Computed values

1. ZrSn2S5Se [P3m1], +1.6% biaxial strain in the (0001) plane, other dimensions held: r2SCAN+D3(BJ) nearest-neighbor distance averaged over all atoms 2.602 Å, shortest Se–neighbor distance in the first coordination shell 2.687 Å, longest Se–X distance (X = first-shell neighbor) 2.687 Å